First-principles data

Task: estimate the r²SCAN+rVV10 result for the reaction NH2N(CH3)2(g) → NH2* + N(CH3)2* (dissociative adsorption; NH2 goes to the N rest atom and N(CH3)2 to the Al adatom) at an adatom and the nearest rest atom (bare Al and bare N) on bare AlN(000-1)-2×2 surface with Al adatoms (surface supercell of 1.00 nm²) (remark: a state may be no true minimum).
Answer: new N-N bond length in the product 1.48 angstrom and d_N-Al (new bond, final state) 1.78 angstrom